Simulation summary

[DFT (PBEsol)] tetragonal SrAgGaGe2 (I-4m2): enthalpy of formation = -0.37 eV/atom
[DFT (PBEsol)] tetragonal GdIr2Ga2 (I4/mmm): net magnetization = 1.42 μB per atom
[DFT (PBEsol)] monoclinic Pt2GeSi (Cm), constrained to the Sn2GeSi lattice: average nearest-neighbor distance = 2.377 angstrom, Pt-site bond length averaged over the 8 nearest neighbours = 3.042 angstrom
[r2SCAN meta-GGA] tetragonal CaIrMnSi2 (I-4m2): atomic volume = 16.5 Å³/atom
[DFT (PBEsol)] rhombohedral In3Ga2N4As (R3m), uniaxially strained by +2.25% along [0001]: mean density of states in a window of roughly ±0.2 eV centred on E_F = 0.043 states/eV per atom, energy relative to the unstrained structure = 4.972 meV atom⁻¹, uniaxial stress (tension positive) = 4.469 GPa
[DFT (PBEsol)] HfIrCu2 (P4/mmm): Debye temperature Θ_D from the average sound velocity = 284.8 K
[r2SCAN meta-GGA] rhombohedral YAl3O6 (R3), +2.25% [0001] uniaxial strain, lateral dimensions fixed: average nearest-neighbor distance = 1.911 angstrom, min. Al–1NN distance = 1.858 angstrom, longest Al–X distance (X = first-shell neighbor) = 2.009 angstrom
[r2SCAN meta-GGA] Y3PdGa2 (P4/mmm) (remark: without LO-TO splitting): highest phonon wavenumber at q = 0 (without LO–TO splitting) = 181 cm^-1
[AK13] rhombohedral CaTlSeCl (R3m): conduction-band effective mass = 2.02 m_e
[PET-OMAD-S (machine-learned potential)] orthorhombic yttrium monoaluminate (YAlO3) (Imma): lowest optical phonon frequency at Γ (imaginary shown as negative) = 119.0 cm^-1
[rVV10] Sc4SSe3Te2 (R3m): elastic stiffness c13 = 15.59 GPa, elastic stiffness c33 = 47.03 GPa, elastic stiffness c44 = 10.15 GPa, Poisson's ratio (Voigt–Reuss–Hill average) = 0.274
[PET-OMat-S (machine-learned potential)] tetragonal SrRuIrGa2 (I-4m2): bulk elastic modulus = 68 GPa
[MACE-MPA-0 (machine-learned potential)] Ca2NiPtGa (Imm2), at 1.5 GPa (remark: without LO-TO splitting): highest phonon wavenumber at q = 0 (without LO–TO splitting) = 199 cm^-1
[optB88-vdW] Nb5Pt3 (Cmmm): mean density of states in a window of roughly ±0.2 eV centred on E_F = 0.790 states/eV per atom
[GLLB-SC] rhombohedral Ba2BiI (R-3m): direction-averaged hole mass m_h (harmonic mean) = 0.646 m_e
[PBEsol+DMFT] orthorhombic CoPtFe (Imm2): maximum long-time d-shell magnetic moment in the paramagnetic phase = 2.266 μB, maximum short-time (τ = 0) d-shell moment = 2.633 μB